Simulation summary

formula & symmetry & functional & closest Pt–As contact distance [angstrom] & closest Ce–Pt contact distance [angstrom] & closest Sr–As contact distance [angstrom] \\
\hline
SrCePt2As2 & P-3m1, no. 164 & r2SCAN & 2.49 & 3.15 & 3.29 \\